With r2SCAN, we obtain for triclinic Mo$_{2}$SrO$_{7}$ in P$\bar{1}$, no. 2 an atomic volume of 14 Å³ per atom. Calculations on the (001) surface of La9Co2Bi9 in I4/mmm with PBEsol yield a work function φ of 3.8 eV. Calculations on monoclinic GaAuPd$_{2}$O$_{5}$ in P2$_{1}$/m, no. 11 with r2SCAN+rVV10 yield an atomic volume of 12 Å³ per atom. Calculations on TaCrC in R-3m with r2SCAN yield a density ρ of 10.88 g/cm^3, an E$_{compound}$ − E$_{competing}$ phases of 178 meV per atom, a cohesive energy per atom of 6.63 eV per atom and a total density of states (TDOS) at E$_{F}$ of 0.20 per eV per atom. Calculations on ScGa2CrSe6 in Cm with r2SCAN+rVV10 yield an atomic volume of 23 Å³ per atom. With r2SCAN, we obtain for tetragonal AlAgV$_{2}$ in P4/nmm, no. 129 a density ρ of 6.50 g/cm^3, a cohesive energy per atom of 4.15 eV per atom and a total density of states (TDOS) at E$_{F}$ of 0.31 per eV per atom. With r2SCAN+U, we obtain for orthorhombic Ta$_{2}$NiO$_{6}$ in Pnnm, no. 58 a density ρ of 8.36 g/cm^3. With r2SCAN+U, we obtain for tetragonal MnLaF$_{6}$ in P4$_{2}$/m, no. 84 a magnetic moment per atom of 0.0 Bohr magnetons per atom. Calculations on monoclinic IrY$_{2}$O$_{5}$ in C2/m, no. 12 with r2SCAN yield a formation enthalpy of -2.7 eV per atom. With AFQMC on cohesion (with the RPA's size correction), we obtain for tetragonal RaTe$_{3}$ in P$\bar{4}$2$_{1}$m, no. 113 an E$_{coh}$ (AFQMC) of 3.21 eV per atom and a proportion of the cohesion energy arising from correlation effects of 53 %. Calculations on tetragonal ScBa$_{4}$Li$_{4}$B$_{30}$ in P4/m, no. 83 with r2SCAN yield a shear modulus G of 140 GPa and an elastic modulus of 321 GPa. Calculations on monoclinic VHfAlO$_{6}$ in P2$_{1}$/m, no. 11 with r2SCAN yield a formation enthalpy of -3.1 eV per atom.